## wurtzite ZnO in P63mc, no. 186, silver substitutional on zinc next to a nitrogen substitutional on oxygen (Ag_Zn–N_O), charge +1, spin 1/2, about Cs symmetry, nucleus: Zn with 3 O at 1.94 to 1.96 Å, 3.09 Å from the atom with the most spin, mean of 2 alike
PBEsol on HSE06 geometries results
remark: this charge is never the stable one; the ground state is unsure
zinc-67 nuclear quadrupole coupling constant (NQCC): 27.7 MHz
spin-up minus spin-down electron count in the atom's Voronoi cell: -0.022 electrons